Calculated properties

La2Au4Zn3Sn (P-4m2, No. 115) / r²SCAN / avg. Bader charge (La) 1.68 e / avg. Bader charge (Au) -1.09 e / avg. Bader charge (Zn) 0.26 e / avg. Bader charge (Sn) 0.25 e
Zr2MnGe2 (C2/m) / r²SCAN / avg. Bader charge (Zr) 1.33 e / avg. Bader charge (Mn) 0.10 e / avg. Bader charge (Ge) -1.38 e
Fe2RuGa (P4/mmm, No. 123) / r²SCAN / avg. Bader charge (Fe) 0.28 e / avg. Bader charge (Ru) -0.67 e / avg. Bader charge (Ga) 0.12 e
FeCo7 (P4/mmm, No. 123) / r²SCAN / avg. Bader charge (Fe) 0.28 e / avg. Bader charge (Co) -0.04 e
Na3CeF8 (Pm-3m, No. 221) / r²SCAN / avg. Bader charge (Na) 0.91 e / avg. Bader charge (Ce) 2.66 e / avg. Bader charge (F) -0.67 e
Y2MgGa (P4/mmm, No. 123) / r²SCAN / avg. Bader charge (Y) 1.27 e / avg. Bader charge (Mg) -0.61 e / avg. Bader charge (Ga) -1.93 e
Zn2Co3O8 (P-1) / r2SCAN+U / avg. Bader charge (Zn) 1.42 e / avg. Bader charge (Co) 1.68 e / avg. Bader charge (O) -0.98 e
La2Au2Ge3 (Cmcm, No. 63) / r²SCAN / avg. Bader charge (La) 1.51 e / avg. Bader charge (Au) -0.72 e / avg. Bader charge (Ge) -0.53 e